- NbMo2Se4 in C2/m: SevenNet-l3i5 (machine-learned potential) volume 20.0 Å³ per atom
- HfZr3S8 in Pmm2: PBE conduction-band effective mass 0.19 mₑ
- GeBi₂S₂Te₂ in Imm2, constrained to the GeIn₂S₂Te₂ lattice: HSE06 calculated E_gap 0.00 eV
- CuPt-ordered In₂PAs, (0001) in-plane biaxial strain of +2%: GFN1-xTB (tight binding) total energy per atom referenced to zero strain 6.574 meV/atom, direction-averaged in-plane stress σip (positive for tension) 1.921 GPa